Simulation summary

Q: What does r2SCAN+U give for monoclinic SrCeMnCrO$_6$ (space group Pc, no. 7)?
A: The magnetic moment is 0.00 μB per atom.

Task: estimate the r2SCAN+rVV10 result for ZrSnSiO6 (space group C2/m).
Answer: magnetic moment 0.00 μB per atom

Task: estimate the r2SCAN+rVV10 result for trigonal Sb$_2$B$_3$N$_3$Te$_2$Br$_2$ (space group P321, no. 150).
Answer: magnetic moment 0.00 μB per atom

Q: What does r2SCAN+U give for orthorhombic LiNiOF (space group Pmmn, no. 59)?
A: The magnetic moment is 0.00 μB per atom.